Calculations on CFSr (010) [C2/m] (film thickness 4.1 Å) with vdW-DF3-opt1 (remark: doubtful: it includes the strain energy of another functional's geometry) yield a γ_surf of 0.7 J/m². With GGA-PBEsol, we obtain for BaMg (101) [P4/mmm] (film thickness 12.1 Å) a γ_surf of 0.5 J/m². Calculations on the (10-10) surface of Hf2Ni4ZnAl [P-3m1] (10.5 Å film) with r²SCAN yield a γ_surf of 2.6 J/m². With HSE, we obtain for AlCu2Zr5 (100) [I4/mmm] (film thickness 8.6 Å) (remark: doubtful: it includes the strain energy of another functional's geometry) a γ_surf of 1.7 J/m². Calculations on CoGe4Ir (101) [P4/mmm] (film thickness 6.6 Å) with MACE-MPA-0 (machine-learned potential) yield a γ_surf of 0.9 J/m². With HISS, we obtain for Cu4Pt3 (11-20) [R3m] (film thickness 5.3 Å) (remark: doubtful: it includes the strain energy of another functional's geometry) a γ_surf of 2.0 J/m². With HSE, we obtain for CoIr (10-11) [R-3m] (film thickness 9.1 Å) (remark: doubtful: it includes the strain energy of another functional's geometry) a γ_surf of 2.3 J/m². Calculations on ordered In0.4Ga0.6P (100) [I-4m2] (film thickness 4.0 Å) with vdW-DF3-opt2 (remark: doubtful: it includes the strain energy of another functional's geometry) yield a γ_surf of 0.7 J/m².